PET-MAD-S 1.6 (machine-learned potential) gives hexagonal AgGa3Al (P63mc) a K0 of 70 GPa. HSE gives the (11-20) surface of Na2CdSTe (P3m1) (6.8 Å film) an IP of 5.31 eV. r²SCAN predicts that tetragonal WMoSi2 (P4mm) has a unit cell dimension a of 3.176 Å, a cell length c of 5.534 Å, a crystallographic density Dx of 9.994 g cm⁻³, an average nearest-neighbor distance of 2.571 Å and a shortest interatomic contact of 2.568 Å. HISS gives TaS2 (R-3m) a DOS within ~0.4 eV of EF of 0.382 states/eV per atom.